Relaxed structures from a DFT study of interstitial H near the interface of HfO2/SiO2 on Si(001)

They can include metastable forms and reference structures, such as a clean host or a free molecule. Learned potentials proposed many of the starting structures, and made any amorphous part.

A periodic cell (H5Hf33O130Si122, charge -1), relaxed in r2SCAN:
290
Lattice="10.8885 0 0 0 10.8885 0 1.0762 -0.3654 37.9438" pbc="T T T"
O 2.871 2.713 0.199
O 8.354 8.128 0.237
Si 4.051 3.841 0.298
Si 9.515 9.266 0.269
Si 1.605 1.711 0.414
Si 2.041 7.028 0.352
Si 4.133 9.383 0.423
Si 7.538 1.789 0.549
Si 7.24 6.98 0.519
Si 9.205 3.576 0.608
Si 0.281 8.125 1.54
Si 2.847 0.039 1.618
Si 5.702 2.765 1.65
Si 8.516 0.018 1.709
Si 3.05 5.452 1.724
Si 8.334 5.377 1.811
Si 5.659 8.193 1.756
Si 0.12 2.752 1.855
Si 4.296 1.366 2.976
Si 9.815 6.784 3.002
Si 1.556 9.514 3.001
Si 7.063 9.573 3.048
Si 1.58 4.148 3.07
Si 4.361 6.796 3.131
Si 9.802 1.29 3.199
Si 6.946 4.09 3.162
Si 5.651 0.017 4.388
Si 2.948 2.727 4.374
Si 8.366 2.696 4.448
Si 0.235 5.475 4.447
Si 2.933 8.177 4.395
Si 8.427 8.158 4.369
Si 5.661 5.454 4.535
Si 0.275 10.823 4.491
Si 1.624 1.36 5.787
Si 6.997 1.353 5.79
Si 4.266 4.07 5.804
Si 9.75 4.08 5.782
Si 1.586 6.833 5.789
Si 7.075 6.825 5.803
Si 4.305 9.532 5.769
Si 9.752 9.488 5.799
Si 8.376 -0.016 7.119
Si 0.229 2.712 7.135
Si 5.649 2.719 7.144
Si 2.924 5.458 7.141
Si 5.678 8.176 7.142
Si 2.965 0.006 7.162
Si 8.405 5.438 7.167
Si 0.219 8.146 7.168
Si 9.729 1.347 8.483
Si 4.325 1.368 8.529
Si 1.573 4.101 8.498
Si 7.009 4.071 8.504
Si 4.307 6.796 8.499
Si 9.755 6.795 8.543
Si 1.582 9.516 8.504
Si 7.04 9.533 8.51
Si 11.066 -0.036 9.838
Si 2.963 2.769 9.845
Si 5.702 0.011 9.874
Si 8.355 2.692 9.858
Si 5.657 5.431 9.872
Si 11.105 5.427 9.891
Si 2.959 8.165 9.863
Si 8.376 8.162 9.886
Si 1.569 1.366 11.084
Si 9.688 4.069 11.204
Si 1.59 6.805 11.225
Si 6.996 6.802 11.234
Si 4.359 9.524 11.205
Si 7.032 1.344 11.295
Si 4.323 4.09 11.283
Si 9.712 9.521 11.277
Si 2.972 0.071 12.415
Si 11.062 2.64 12.442
Si 8.342 5.444 12.588
Si 2.966 5.498 12.615
Si 5.681 8.168 12.64
Si 11.113 8.154 12.59
Si 8.331 -0.056 12.705
Si 5.68 2.711 12.671
Si 1.528 4.025 13.722
Si 1.671 9.591 13.755
Si 9.784 1.308 13.937
Si 9.734 6.797 13.947
Si 4.28 1.297 13.95
Si 7.012 4.105 14.043
Si 4.252 6.906 14.055
Si 6.999 9.466 14.167
Si 2.617 2.5 15.081
Si 10.938 5.164 15.091
Si 0.553 0.162 15.173
Si 8.724 2.947 15.203
Si 3.274 8.755 15.238
Si 5.84 5.749 15.323
Si 5.092 10.383 15.259
Si 8.235 7.829 15.47
O 1.564 1.367 15.618
O 9.844 4.061 15.687
O 7.053 6.747 15.774
H 0.844 5.789 16.17
O 3.031 3.323 16.417
O 8.165 2.165 16.523
O 11.186 10.22 16.566
H 5.371 -0.075 16.659
O 5.082 5.403 16.721
O 2.476 8.627 16.696
O 8.903 8.093 16.951
Si 1.269 9.339 17.549
O 6.45 3.545 17.861
Si 7.829 2.706 18.016
Si 2.561 3.37 17.969
O 10.005 5.898 17.975
O 1.038 3.967 18.084
Si 5.288 4.639 18.126
Si 9.766 7.488 18.201
O 11.209 8.222 18.23
O 9.195 3.461 18.501
O 2.648 1.882 18.567
O 3.802 4.198 18.639
Si 10.47 4.487 18.657
O 1.949 10.248 18.695
O 7.394 1.499 18.969
O 5.926 5.562 19.288
Si 2.044 0.748 19.536
O 8.971 7.727 19.616
O 11.428 1.26 19.891
O 6.63 10.06 19.971
O 10.69 4.751 20.22
Si 7.497 0.531 20.252
O 9.098 0.253 20.402
Si 6.359 5.182 20.809
O 2.913 0.571 20.874
Si 10.349 1.025 21.05
O 7.798 4.512 21.061
Si 9.162 7.984 21.217
Hf 5.961 8.797 21.321
O 5.249 4.153 21.427
O 6.361 6.657 21.5
O 7.056 1.193 21.645
O 3.214 5.748 21.646
O 10.341 8.943 21.552
Hf 9.679 4.456 21.838
O 4.103 8.219 21.814
O 9.992 2.415 21.875
O 7.832 8.574 22.045
O 9.279 6.573 22.063
O 1.507 7.684 22.129
O 2.823 3.135 22.157
Si 3.853 4.362 22.187
O 10.977 0.266 22.337
Si 2.976 7.183 22.343
O 5.355 10.273 22.572
Hf 3.111 1.028 22.799
O 11.254 4.807 23.134
Hf 11.539 9.22 23.113
Hf 7.551 6.64 23.338
O 2.538 9.935 23.251
Hf 6.552 0.846 23.54
O 4.873 1.955 23.562
O 1.541 1.813 23.708
O 3.804 4.603 23.84
O 6.434 5.009 23.805
O 8.823 4.863 23.937
Hf 10.395 1.532 23.966
O 8.377 1.986 23.994
O 3.316 7.218 24.014
O 5.843 7.628 24.012
Hf 4.386 9.2 24.12
Hf 1.808 3.826 24.17
O 11.421 7.817 24.637
Hf 10.389 6.022 24.738
O 10.605 10.605 24.744
O 8.703 7.455 24.777
O 6.166 10.155 24.892
O 3.644 0.335 24.998
Hf 7.458 3.608 25.021
Hf 5.009 5.929 24.975
O 10.962 3.074 25.25
O 1.35 5.478 25.447
O 6.547 1.685 25.519
Hf 4.504 2.191 25.686
O 2.682 3.001 25.877
O 5.532 4.009 25.923
Hf 2.107 7.324 25.999
O 3.67 8.779 26.012
O 6.675 6.255 26.294
O 3.719 6.049 26.481
O 8.558 9.788 26.504
O 9.767 5.996 26.607
Hf 8.264 7.593 26.783
O 1.225 9.129 26.837
Hf 10.465 10.433 26.811
Hf 6.75 10.621 26.772
O 1.418 0.786 26.862
O 7.947 3.757 26.904
Hf 2.968 10.474 26.896
O 9.893 1.47 27.057
Hf 0.887 2.725 27.165
O 4.678 0.836 27.259
O 6.498 8.764 27.531
Hf 6.465 4.91 27.898
O 1.874 6.896 28.033
O 9.932 7.966 28.001
O 7.247 1.134 28.157
O 10.346 3.928 28.182
O 2.21 3.793 28.292
Hf 8.835 2.502 28.418
O 4.86 3.676 28.486
Hf 3.341 5.475 28.462
O 7.993 6.187 28.541
Hf 9.928 5.865 28.758
O 5.188 6.387 28.821
O 2.714 9.669 28.823
O 10.592 10.345 28.895
Hf 11.692 8.532 28.968
Hf 5.552 1.799 29.168
O 0.877 1.912 29.364
O 7.261 3.543 29.412
Hf 5.753 8.318 29.384
O 5.326 10.404 29.5
O 3.624 1.433 29.708
O 11.028 6.982 30.111
Hf 2.38 2.969 30.176
O 9.223 1.858 30.265
O 2.808 5.194 30.328
O 7.363 8.259 30.388
Hf 3.543 10.349 30.476
Hf 10.882 0.547 30.599
O 9.6 4.619 30.725
O 4.389 8.474 30.873
O 0.978 9.397 30.885
O 5.861 1.942 31.106
Hf 7.788 3.415 31.409
O 2.005 0.909 31.585
O 1.124 3.68 31.692
O 3.653 3.455 31.882
H 5.951 3.9 31.871
Si 7.749 8.587 31.923
Si 10.624 4.489 31.967
O 7.466 5.317 32.107
Hf 11.207 7.89 32.133
O 9.23 8.066 32.181
O 7.517 10.163 32.179
O 9.931 0.281 32.347
O 2.446 7.237 32.278
Si 5.046 2.731 32.397
Hf 2.587 5.193 32.408
O 11.278 5.837 32.574
O 7.836 1.921 32.711
O 3.327 9.944 32.683
O 6.587 7.816 32.848
Si 8.421 0.429 32.901
O 4.884 6.061 32.883
Si 2.85 0.597 32.98
O 4.287 1.321 32.963
Hf 4.098 8.017 32.957
O 9.849 3.63 33.124
Si 6.526 6.139 33.099
O 5.427 3.379 33.91
O 11.267 8.723 33.942
O 1.96 0.823 34.291
O 2.518 5.219 34.381
O 8.228 0.141 34.51
O 7.198 5.964 34.578
Si 10.015 3.47 34.763
O 3.47 7.641 34.823
O 11.528 2.902 35.146
O 8.818 2.549 35.32
O 9.658 4.943 35.329
O 9.319 7.497 35.284
O 3.479 2.572 35.427
Si 5.104 2.826 35.388
Si 2.506 6.458 35.414
Si 10.826 8.142 35.367
Si 1.971 1.955 35.457
Si 8.523 6.103 35.506
Si 7.813 1.289 35.564
O 6.204 1.607 35.581
O 11.884 6.974 35.734
O 10.877 9.214 36.627
O 5.438 3.818 36.662
O 1.875 1.225 36.918
O 2.924 5.879 36.888
O 7.901 6.016 37.011
O 8.182 0.771 37.053
H 10.788 3.661 37.243
H 5.864 9.595 37.164
O 4.132 7.879 37.897

A periodic cell (H5Hf33O130Si122, charge -1), relaxed in r2SCAN:
290
Lattice="10.8885 0 0 0 10.8885 0 1.0762 -0.3654 37.9438" pbc="T T T"
O 2.86 2.71 0.18
O 8.325 8.102 0.213
Si 4.037 3.838 0.306
Si 2.014 7.027 0.343
Si 9.469 9.257 0.252
Si 1.595 1.708 0.414
Si 4.115 9.372 0.408
Si 7.519 1.787 0.545
Si 7.218 6.943 0.48
Si 9.194 3.566 0.59
Si 0.256 8.13 1.523
Si 2.838 0.033 1.611
Si 8.492 0.011 1.702
Si 5.689 2.764 1.654
Si 3.029 5.454 1.717
Si 5.645 8.172 1.727
Si 0.106 2.748 1.847
Si 8.323 5.366 1.795
Si 4.284 1.361 2.973
Si 9.799 6.782 2.989
Si 1.54 9.511 2.991
Si 7.043 9.558 3.033
Si 1.566 4.144 3.065
Si 4.35 6.793 3.121
Si 9.788 1.282 3.189
Si 6.94 4.088 3.158
Si 5.641 0.011 4.38
Si 2.939 2.727 4.37
Si 8.36 2.693 4.443
Si 0.224 5.478 4.438
Si 2.923 8.177 4.385
Si 8.416 8.155 4.359
Si 5.655 5.456 4.528
Si 0.267 10.823 4.485
Si 6.991 1.349 5.782
Si 1.617 1.36 5.783
Si 4.261 4.07 5.799
Si 9.744 4.081 5.776
Si 1.579 6.833 5.782
Si 7.069 6.827 5.799
Si 4.296 9.531 5.764
Si 9.745 9.487 5.792
Si 8.374 -0.015 7.116
Si 0.227 2.718 7.133
Si 5.647 2.72 7.138
Si 2.922 5.461 7.137
Si 5.675 8.181 7.138
Si 2.962 0.01 7.16
Si 8.403 5.441 7.163
Si 0.216 8.15 7.163
Si 4.324 1.373 8.527
Si 9.729 1.351 8.479
Si 1.573 4.105 8.497
Si 7.01 4.074 8.5
Si 4.306 6.8 8.495
Si 9.755 6.799 8.541
Si 1.581 9.521 8.501
Si 7.039 9.537 8.51
Si 11.07 -0.028 9.836
Si 2.967 2.777 9.846
Si 5.705 0.019 9.874
Si 8.36 2.7 9.856
Si 5.661 5.439 9.868
Si 11.109 5.435 9.892
Si 2.963 8.174 9.861
Si 8.38 8.169 9.887
Si 1.573 1.373 11.086
Si 9.695 4.077 11.206
Si 1.597 6.816 11.225
Si 7 6.808 11.235
Si 4.363 9.533 11.206
Si 7.039 1.354 11.295
Si 4.329 4.101 11.284
Si 9.72 9.531 11.277
Si 2.977 0.08 12.419
Si 11.074 2.651 12.448
Si 2.978 5.515 12.617
Si 8.35 5.452 12.59
Si 5.691 8.181 12.641
Si 11.125 8.169 12.591
Si 8.343 -0.042 12.706
Si 5.691 2.726 12.671
Si 1.544 4.04 13.724
Si 1.679 9.603 13.769
Si 4.292 1.311 13.946
Si 9.796 1.321 13.944
Si 9.746 6.81 13.943
Si 7.023 4.116 14.051
Si 4.263 6.925 14.062
Si 7.015 9.479 14.166
Si 2.639 2.52 15.086
Si 10.952 5.181 15.088
Si 0.568 0.182 15.188
Si 8.739 2.96 15.213
Si 5.857 5.771 15.326
Si 3.292 8.782 15.251
Si 5.112 10.403 15.256
Si 8.258 7.845 15.473
O 1.58 1.392 15.614
O 9.858 4.08 15.685
O 7.076 6.764 15.774
H 0.859 5.812 16.164
O 3.063 3.332 16.424
O 8.198 2.179 16.54
O 11.217 10.261 16.594
H 5.392 -0.049 16.654
O 5.096 5.434 16.723
O 2.514 8.683 16.721
O 8.936 8.115 16.946
Si 1.305 9.386 17.581
O 6.482 3.581 17.839
Si 7.857 2.741 18.027
Si 2.595 3.393 17.978
O 10.041 5.932 17.98
O 1.07 3.993 18.077
Si 5.319 4.67 18.127
Si 9.802 7.522 18.205
O 11.246 8.254 18.236
O 9.225 3.499 18.503
O 2.684 1.912 18.591
O 3.834 4.228 18.641
Si 10.506 4.518 18.659
O 1.972 10.289 18.739
O 7.41 1.556 19
O 5.971 5.593 19.278
Si 2.082 0.793 19.584
O 9.012 7.777 19.618
O 0.576 1.317 19.92
O 6.659 10.114 20
O 10.738 4.782 20.219
Si 7.525 0.587 20.284
O 9.13 0.317 20.414
Si 6.397 5.241 20.809
O 2.944 0.63 20.926
Si 10.379 1.082 21.073
O 7.839 4.576 21.074
Si 9.21 8.045 21.217
O 5.276 4.221 21.423
Hf 5.991 8.864 21.358
O 6.4 6.729 21.471
O 3.241 5.811 21.635
O 10.387 9.007 21.552
O 7.089 1.239 21.678
Hf 9.73 4.514 21.844
O 4.13 8.28 21.808
O 10.023 2.471 21.905
O 9.334 6.631 22.06
O 1.549 7.762 22.131
O 7.879 8.628 22.052
O 2.852 3.198 22.185
Si 3.884 4.428 22.191
Si 3.012 7.243 22.341
O 11.002 0.323 22.36
O 5.332 10.357 22.589
Hf 3.201 1.109 22.856
Hf 0.693 9.285 23.123
O 11.304 4.845 23.154
Hf 7.595 6.711 23.317
O 2.581 10.01 23.337
Hf 6.528 0.912 23.569
O 4.915 2.048 23.568
O 1.588 1.85 23.743
O 3.826 4.702 23.833
O 6.465 5.101 23.759
O 8.861 4.899 23.922
Hf 10.432 1.587 23.986
O 8.395 2.019 24.017
O 3.344 7.281 24.02
O 5.875 7.698 23.976
Hf 1.877 3.854 24.189
Hf 4.423 9.27 24.152
O 11.46 7.848 24.635
Hf 10.425 6.047 24.748
O 10.635 10.64 24.74
O 8.744 7.47 24.785
Hf 7.479 3.653 24.942
O 6.244 10.165 24.875
Hf 5.037 6.003 24.953
O 3.762 0.406 25.118
O 11.018 3.123 25.27
O 1.387 5.515 25.476
O 6.539 1.713 25.572
O 5.6 4.105 25.833
O 2.741 3.045 25.908
Hf 2.138 7.351 25.984
O 3.713 8.774 26.035
Hf 4.608 2.293 26.084
O 6.689 6.304 26.277
O 3.75 6.049 26.505
O 8.612 9.748 26.533
O 9.804 6.027 26.622
O 1.48 0.795 26.847
O 8.024 3.781 26.821
Hf 8.29 7.585 26.792
Hf 10.504 10.459 26.788
Hf 6.782 10.612 26.762
O 1.237 9.122 26.866
Hf 3.021 10.467 26.91
O 9.966 1.5 27.015
Hf 0.965 2.734 27.166
O 4.789 0.636 27.427
O 6.499 8.77 27.578
Hf 6.473 4.838 27.796
O 7.375 1.091 28.104
O 5.036 3.232 28.053
O 1.911 6.942 28.076
O 9.918 7.932 28.101
O 10.419 3.94 28.194
Hf 8.871 2.525 28.345
O 2.321 3.791 28.337
Hf 3.28 5.552 28.492
O 7.963 6.162 28.494
Hf 9.892 5.847 28.794
O 5.199 6.252 28.823
O 2.731 9.698 28.872
O 10.601 10.364 28.875
Hf 11.665 8.531 28.991
Hf 5.74 1.68 29.323
O 1.008 1.845 29.318
O 7.268 3.516 29.304
Hf 5.787 8.214 29.388
O 5.451 10.363 29.719
O 3.783 1.431 29.943
O 11.074 6.916 30.132
O 9.4 1.984 30.239
Hf 2.415 2.919 30.215
O 3.037 5.045 30.41
O 7.385 8.142 30.397
H 7.198 1.396 30.46
Hf 3.616 10.298 30.507
Hf 10.893 0.531 30.58
O 9.44 4.698 30.708
O 4.367 8.352 30.839
O 11.752 9.361 30.9
O 5.639 2.804 31.252
Hf 7.782 3.116 31.307
O 0.984 3.741 31.488
O 1.947 0.842 31.622
Si 10.49 4.485 31.899
Si 7.688 8.389 31.964
O 7.111 4.893 32.097
Hf 11.137 7.854 32.137
O 9.806 0.135 32.24
O 3.288 3.313 32.249
O 9.154 7.854 32.246
O 2.353 7.201 32.257
O 7.413 9.934 32.327
Hf 2.39 5.17 32.424
Si 4.732 2.684 32.575
O 11.162 5.784 32.609
O 7.706 1.715 32.713
O 3.281 9.834 32.667
O 6.486 7.563 32.774
Si 8.344 0.252 32.916
O 4.294 1.144 32.93
O 4.728 5.913 32.944
Hf 4.061 7.89 32.922
Si 2.794 0.47 32.986
O 9.802 3.529 33.048
Si 6.382 5.89 33.087
O 5.383 3.379 33.902
O 11.198 8.71 33.938
O 1.972 0.734 34.325
O 2.394 5.204 34.398
O 8.248 0.047 34.55
O 7.182 5.822 34.522
Si 9.999 3.411 34.692
O 3.413 7.61 34.799
O 11.517 2.842 35.077
O 8.815 2.492 35.271
O 9.654 4.888 35.255
O 9.264 7.443 35.261
Si 1.961 1.917 35.443
O 3.482 2.523 35.393
Si 5.102 2.807 35.404
Si 2.438 6.45 35.417
Si 10.754 8.128 35.362
Si 7.812 1.241 35.543
O 6.203 1.593 35.535
Si 8.496 6.027 35.456
O 11.833 6.991 35.765
O 10.79 9.22 36.606
O 5.432 3.803 36.661
O 1.859 1.23 36.919
O 2.885 5.873 36.883
O 7.897 5.95 36.974
O 8.146 0.772 37.054
H 5.842 9.586 37.147
H 10.767 3.641 37.215
O 4.108 7.874 37.879

A periodic cell (H5Hf33O130Si122, charge -1), relaxed in r2SCAN:
290
Lattice="10.8885 0 0 0 10.8885 0 1.0762 -0.3654 37.9438" pbc="T T T"
O 2.864 2.732 0.169
O 8.324 8.117 0.216
Si 4.043 3.858 0.284
Si 9.464 9.276 0.255
Si 1.598 1.736 0.417
Si 2.002 7.045 0.378
Si 4.108 9.386 0.419
Si 7.516 1.798 0.538
Si 7.208 6.969 0.488
Si 9.191 3.579 0.595
Si 0.245 8.152 1.54
Si 2.832 0.052 1.614
Si 5.686 2.779 1.644
Si 8.485 0.026 1.705
Si 3.035 5.463 1.721
Si 5.64 8.193 1.741
Si 8.314 5.382 1.792
Si 0.105 2.764 1.854
Si 4.281 1.378 2.972
Si 9.79 6.795 2.994
Si 1.534 9.53 2.999
Si 7.04 9.575 3.042
Si 1.567 4.157 3.071
Si 4.347 6.804 3.129
Si 9.784 1.295 3.192
Si 6.934 4.1 3.156
Si 5.635 0.026 4.383
Si 2.935 2.737 4.375
Si 8.353 2.705 4.443
Si 0.219 5.49 4.44
Si 2.917 8.189 4.388
Si 8.408 8.167 4.367
Si 5.651 5.465 4.532
Si 0.259 10.836 4.492
Si 1.611 1.371 5.789
Si 6.985 1.361 5.786
Si 4.256 4.08 5.803
Si 9.739 4.091 5.778
Si 1.572 6.844 5.786
Si 7.063 6.835 5.805
Si 4.29 9.542 5.766
Si 9.739 9.496 5.797
Si 8.366 -0.007 7.119
Si 0.219 2.726 7.136
Si 5.64 2.728 7.143
Si 2.914 5.469 7.14
Si 5.666 8.188 7.141
Si 2.955 0.016 7.164
Si 8.397 5.448 7.167
Si 0.209 8.157 7.168
Si 4.317 1.378 8.531
Si 9.721 1.357 8.483
Si 1.566 4.111 8.5
Si 7.003 4.08 8.505
Si 4.299 6.806 8.499
Si 9.748 6.804 8.545
Si 1.574 9.526 8.506
Si 7.031 9.543 8.513
Si 11.06 -0.024 9.84
Si 2.958 2.78 9.849
Si 5.696 0.022 9.878
Si 8.352 2.703 9.86
Si 5.652 5.442 9.872
Si 11.1 5.438 9.896
Si 2.954 8.176 9.865
Si 8.371 8.172 9.89
Si 1.565 1.375 11.089
Si 9.687 4.077 11.21
Si 1.588 6.816 11.229
Si 6.992 6.809 11.238
Si 4.355 9.534 11.209
Si 7.03 1.355 11.299
Si 4.321 4.102 11.287
Si 9.71 9.531 11.28
Si 2.967 0.079 12.421
Si 11.064 2.65 12.453
Si 8.34 5.45 12.594
Si 2.967 5.512 12.62
Si 5.682 8.18 12.643
Si 11.114 8.167 12.595
Si 8.333 -0.043 12.71
Si 5.681 2.724 12.674
Si 1.535 4.036 13.73
Si 1.67 9.6 13.77
Si 4.282 1.307 13.949
Si 9.787 1.316 13.948
Si 9.736 6.805 13.947
Si 7.014 4.112 14.056
Si 4.255 6.92 14.062
Si 7.006 9.476 14.17
Si 2.629 2.512 15.09
Si 10.942 5.175 15.094
Si 0.558 0.174 15.192
Si 8.729 2.952 15.219
Si 5.845 5.764 15.33
Si 3.282 8.773 15.25
Si 5.101 10.397 15.26
Si 8.247 7.839 15.476
O 1.568 1.385 15.617
O 9.848 4.073 15.688
O 7.062 6.76 15.777
H 0.85 5.805 16.168
O 3.055 3.317 16.43
O 8.186 2.167 16.543
O 11.209 10.248 16.595
H 5.38 -0.054 16.658
O 5.082 5.425 16.724
O 2.499 8.661 16.715
O 8.927 8.102 16.948
Si 1.295 9.368 17.58
O 6.47 3.571 17.836
Si 7.843 2.728 18.032
Si 2.585 3.373 17.985
O 10.034 5.914 17.975
O 1.059 3.971 18.08
Si 5.306 4.657 18.128
Si 9.791 7.503 18.205
O 11.232 8.24 18.238
O 9.213 3.483 18.505
O 2.68 1.894 18.6
O 3.823 4.213 18.644
Si 10.496 4.502 18.66
O 1.976 10.266 18.733
O 7.389 1.548 19.007
O 5.956 5.578 19.28
Si 2.082 0.765 19.586
O 8.993 7.745 19.616
O 0.574 1.281 19.921
O 6.643 10.091 19.982
O 10.726 4.769 20.219
Si 7.513 0.56 20.277
O 9.12 0.288 20.386
Si 6.388 5.22 20.809
O 2.945 0.594 20.927
Si 10.365 1.047 21.062
O 7.829 4.552 21.063
Si 9.197 8.014 21.214
Hf 5.98 8.841 21.344
O 5.274 4.193 21.424
O 6.392 6.709 21.471
O 10.383 8.969 21.533
O 3.23 5.77 21.624
O 7.089 1.188 21.686
Hf 9.716 4.481 21.838
O 4.125 8.243 21.816
O 10.009 2.439 21.886
O 7.866 8.61 22.044
O 9.321 6.606 22.067
O 1.539 7.717 22.124
O 2.868 3.146 22.186
Si 3.878 4.394 22.189
Si 3.002 7.2 22.337
O 10.966 0.281 22.355
O 5.329 10.323 22.588
Hf 3.199 1.065 22.861
O 11.289 4.796 23.147
Hf 0.681 9.242 23.114
Hf 7.577 6.692 23.321
O 2.561 9.969 23.308
Hf 6.547 0.856 23.585
O 4.94 2.01 23.618
O 1.571 1.807 23.719
O 6.459 5.086 23.749
O 3.81 4.666 23.829
O 8.85 4.874 23.923
Hf 10.418 1.55 23.976
O 8.385 2.005 23.997
O 3.335 7.231 24.011
O 5.864 7.661 23.998
Hf 4.406 9.219 24.138
Hf 1.866 3.81 24.194
O 11.447 7.816 24.628
Hf 10.424 6.022 24.728
O 10.613 10.607 24.74
O 8.723 7.445 24.794
Hf 7.473 3.634 24.933
O 6.212 10.122 24.892
Hf 5.008 5.964 24.964
O 3.73 0.358 25.068
O 11.001 3.072 25.27
O 1.378 5.473 25.452
O 6.589 1.643 25.599
O 5.587 4.074 25.771
O 2.733 2.983 25.894
Hf 4.613 2.226 25.977
Hf 2.125 7.297 26.01
O 3.686 8.737 26.012
O 6.677 6.257 26.307
O 3.749 6.033 26.545
O 8.577 9.725 26.524
O 9.803 5.989 26.605
O 7.977 3.735 26.84
Hf 8.276 7.567 26.792
O 1.224 9.1 26.844
Hf 10.476 10.407 26.783
Hf 6.756 10.591 26.783
O 1.442 0.762 26.852
Hf 2.99 10.432 26.874
O 9.909 1.444 27.021
Hf 0.938 2.701 27.173
O 4.764 0.559 27.383
O 6.481 8.743 27.601
Hf 6.461 4.819 27.796
O 5.173 3.04 27.852
O 1.824 6.897 28.049
O 9.916 7.939 28.034
O 10.356 3.894 28.201
O 7.322 0.997 28.258
Hf 8.829 2.48 28.334
O 2.226 3.857 28.266
O 8.001 6.077 28.505
Hf 3.28 5.53 28.596
Hf 9.937 5.844 28.743
O 2.763 9.631 28.821
O 5.214 6.256 28.866
O 10.613 10.345 28.886
Hf 11.682 8.52 28.971
Hf 5.618 1.679 29.261
O 0.997 1.884 29.319
O 7.242 3.444 29.385
Hf 5.733 8.243 29.418
H 4.123 3.938 29.64
O 5.385 10.39 29.76
O 3.701 1.417 29.883
O 10.975 7.004 30.141
O 9.3 1.916 30.241
Hf 2.452 3.051 30.168
O 2.527 5.382 30.417
O 7.351 8.141 30.399
Hf 3.508 10.289 30.51
Hf 10.926 0.556 30.55
O 9.546 4.657 30.745
O 4.329 8.376 30.89
O 1.016 9.376 30.877
O 5.865 2.468 31.263
Hf 7.922 3.269 31.353
O 1.95 0.848 31.63
O 1.076 3.651 31.682
O 3.563 3.506 32.013
Si 10.603 4.486 31.95
Si 7.709 8.419 31.951
O 7.064 4.945 32.075
Hf 11.167 7.891 32.122
O 9.905 0.102 32.244
O 9.169 7.878 32.238
O 7.473 9.982 32.279
O 2.357 7.276 32.393
Si 4.838 2.665 32.51
Hf 2.48 5.228 32.462
O 7.859 1.741 32.611
O 11.225 5.824 32.604
O 3.293 9.884 32.728
O 6.509 7.62 32.801
Si 8.434 0.268 32.886
Si 2.761 0.507 33.006
O 4.223 1.234 32.966
O 4.727 5.976 32.962
Hf 4.058 7.975 33
O 9.781 3.609 33.082
Si 6.376 5.957 33.097
O 5.437 3.377 33.86
O 11.178 8.749 33.935
O 1.93 0.778 34.338
O 2.404 5.223 34.448
O 8.272 0.09 34.518
O 7.197 5.835 34.511
Si 9.993 3.455 34.727
O 3.447 7.628 34.879
O 11.51 2.89 35.097
O 8.797 2.531 35.271
O 9.652 4.925 35.305
O 9.257 7.478 35.267
Si 1.958 1.964 35.449
O 3.485 2.562 35.364
Si 5.112 2.819 35.368
Si 10.75 8.166 35.359
Si 7.817 1.259 35.532
O 6.204 1.594 35.507
Si 8.492 6.066 35.471
Si 2.438 6.474 35.457
O 11.831 7.034 35.769
O 5.442 3.809 36.633
O 10.781 9.251 36.612
O 1.864 1.273 36.921
O 2.849 5.885 36.928
O 8.149 0.786 37.041
O 7.864 5.997 36.977
H 10.771 3.651 37.224
H 5.832 9.592 37.153
O 4.101 7.883 37.902
